First-principles data

| Crystal | Space group | System | Theory | Phonon cutoff energy [meV] |
|---|---|---|---|---|
| delta-Ni2Al3 | - | - | r2SCAN | 51 |
| MgCd3Te4 | P-43m | conduction electrons | PBEsol on HSE06 bands+SOC | 32 |